Calculated properties

hybrid DFT (HSE06) predicts that the (110) surface plane of V$_5$Sb$_4$ in I4/m, #87 (13.8 Å thick) has an average DOS within approximately ±0.2 eV of the Fermi level of 0.500 states/eV per atom.
DFT-PBEsol predicts that a slab cut parallel to the (110) plane of Zr$_2$TaFe (with a thickness of about 9 Å) has an average DOS within approximately ±0.2 eV of the Fermi level of 0.973 states/eV per atom and a spin polarization ratio near the Fermi energy of -1.99 %.
HSEsol+SOC gives HfAgZn in P-6m2, #187 an average DOS within approximately ±0.2 eV of the Fermi level of 0.452 states/eV per atom and a mean carrier speed at the Fermi energy of 5.804 10⁵ m/s.
hybrid DFT (HSE06) predicts that the (0001) surface of Au6GeBi2 in P-3m1 (5.8 Å film) (remark: doubtful) has an average DOS within approximately ±0.2 eV of the Fermi level of 0.298 states/eV per atom.
DFT (r2SCAN) predicts that the (100) surface plane of Hf$_3$NbCN$_2$ in Imm2, #44 (11.1 Å thick) has an average DOS within approximately ±0.2 eV of the Fermi level of 0.478 states/eV per atom.
vdW-DF3-opt1 gives a slab cut parallel to the (001) plane of MgCd$_4$O$_5$ (approx. thickness 9 Å, Hg instead of the outermost Cd) an average DOS within approximately ±0.2 eV of the Fermi level of 0.239 states/eV per atom.
DFT (r2SCAN) gives the (101) surface of Hf4NbZn5 in P4/mmm (6.5 Å film) an average DOS within approximately ±0.2 eV of the Fermi level of 0.981 states/eV per atom.
DFT-PBEsol gives the (100) surface of Sc3Rh in Pnma (9.8 Å film) an average DOS within approximately ±0.2 eV of the Fermi level of 1.551 states/eV per atom.
DFT (r2SCAN) predicts that LaYPdCu in F-43m, #216 has an average DOS within approximately ±0.2 eV of the Fermi level of 0.728 states/eV per atom.
AM05 predicts that a (11-20) film of Mg4PtPdGe2 (about 9 Å thick, with Cd for the outermost Mg) has an average DOS within approximately ±0.2 eV of the Fermi level of 0.279 states/eV per atom.
DFT (r2SCAN) gives the (110) surface of FePt5 in P4/mmm (7.7 Å film) (remark: doubtful) an average DOS within approximately ±0.2 eV of the Fermi level of 0.976 states/eV per atom.
MS1 predicts that ZrCu$_2$Zn in Fm-3m, #225 has an average DOS within approximately ±0.2 eV of the Fermi level of 0.319 states/eV per atom and a mean carrier speed at the Fermi energy of 5.975 10⁵ m/s.